DFT results

Q: What does PBE+D3(BJ) give for CsAuF₂ [R3̄m] (remark: doubtful)?
A: The hole mass (harmonic mean over directions) is 2.048 m_e.

Task: estimate the PET-OMat-S (machine-learned potential) result for TaWCrC [P-3m1].
Answer: volume 13 Å³/atom

Q: What does DFT (PBE) give for CoTi [Pm3̄m] (constrained to the CoAl lattice) (remark: without LO-TO splitting)?
A: The top optical phonon is 286 cm-1.

Task: estimate the DFT (PBE) result for CoNi₃Si₈ [Pmmm] (-2% (001) biaxial strain).
Answer: volume 13 Å³/atom

Q: What does RPBE give for a 2D form of GeTe (germanium monotelluride) (-1.5% in-plane biaxial strain)?
A: The mean electron mass is 0.15 m_e.

Q: What does PBE+D3(BJ) give for HfTaSe₄ [C2/m]?
A: The density of states within about 0.2 eV of the Fermi level is 0.350 states/eV per atom.

Task: estimate the r2SCAN meta-GGA result for ZrWN₂ [P3m1].
Answer: energy of formation -0.8 eV/atom

Q: What does DFT (PBEsol) give for NaLaHf₂O₆ [P4/mmm]?
A: The bulk modulus is 180 GPa.